Simulation summary

CuBe4 in I-4 was studied in DFT-r2SCAN, where its modulus of rigidity equals 154 GPa and its elastic modulus (E) equals 336 GPa.